Computed values

K2Cu(SO4)2·6H2O (space group P2_1/c)
functional: r2SCAN meta-GGA
shear modulus μ: 11.6 GPa
E: 30.6 GPa
Poisson's coefficient ν: 0.31
ρ_calc: 2.27 g cm⁻³
bulk modulus under hydrostatic loading: 26.8 GPa
elastic anisotropy index Aᵁ: 0.47
observed: density 2.22 g/cm³ (298 K)

TiBe3 (space group R-3m)
functional: r2SCAN meta-GGA
shear modulus μ: 119 GPa
E: 273 GPa
Poisson's coefficient ν: 0.15
ρ_calc: 3.04 g cm⁻³
bulk modulus under hydrostatic loading: 129 GPa
elastic anisotropy index Aᵁ: 0.06
observed: density 3.008 g/cm³ (X-ray density)